Simulation summary

Crystal & Space group & Functional & Remark & Energy of mixing from YOCl and YOBr in the P4/nmm structure [meV/atom] \\
\hline
BrCl3O4Y4 & I4mm & DFT-PBEsol & doubtful: it includes the strain energy of another functional's geometry & 19.75 \\